Computed values

Within r2SCAN linear response, Mn<sub>3</sub>Se<sub>2</sub>S in Cmcm (transition: Néel) is found to have a Weiss temperature from linear-response exchange parameters of -850 K, a magnon bandwidth from linear-response theory of 79 meV and a magnon velocity from linear response of 35.3 km/s.

Within r2SCAN linear response, Cs<sub>2</sub>FeO<sub>3</sub> in Cmcm (transition: Néel) is found to have a Weiss temperature from linear-response exchange parameters of -500 K.

Within r2SCAN linear response, CsFeTiO4 in P321 (transition: Néel) is found to have a Weiss temperature from linear-response exchange parameters of -1378 K, a magnon bandwidth from linear-response theory of 165 meV and a magnon velocity from linear response of 58.8 km/s.

AgFeSe<sub>2</sub> in Pna2<sub>1</sub> (transition: Néel) was studied in PBE+U linear response, where its Weiss temperature from linear-response exchange parameters equals -865 K, its magnon bandwidth from linear-response theory equals 126 meV and its magnon velocity from linear response equals 50.5 km/s.

Within PBE linear response, ThMnAsN in P4/nmm (transition: Néel) is found to have a Weiss temperature from linear-response exchange parameters of -3181 K.

Within r2SCAN linear response, Na<sub>2</sub>FeIO<sub>6</sub> in P2<sub>1</sub>/c (transition: Néel) is found to have a Weiss temperature from linear-response exchange parameters of -320 K.

Within PBE linear response, MnNiGe in P4/nmm (transition: Curie) is found to have a Weiss temperature from linear-response exchange parameters of 956 K and a magnon bandwidth from linear-response theory of 310 meV.

Within r2SCAN linear response, tetragonal spinel CoMn<sub>2</sub>O<sub>4</sub> (transition: Néel) is found to have a Weiss temperature from linear-response exchange parameters of -501 K.

Within PBE linear response, CsCu<sub>2</sub>F<sub>7</sub> in P4/mmm (transition: Néel) is found to have a Weiss temperature from linear-response exchange parameters of -652 K, a magnon bandwidth from linear-response theory of 462 meV and a magnon velocity from linear response of 177.1 km/s.

K<sub>2</sub>ReBr<sub>2</sub>Cl<sub>4</sub> in I4/mmm (transition: Néel) was studied in r2SCAN linear response, where its Weiss temperature from linear-response exchange parameters equals -100 K, its magnon bandwidth from linear-response theory equals 13 meV and its magnon velocity from linear response equals 9.6 km/s.

Within PBE linear response, FeNi2Pt in P4/mmm (transition: Curie) is found to have a Weiss temperature from linear-response exchange parameters of 643 K and a magnon bandwidth from linear-response theory of 151 meV.

Within r2SCAN linear response, BaMnZnP<sub>2</sub> in P4/nmm is found to have a Weiss temperature from linear-response exchange parameters of -2990 K.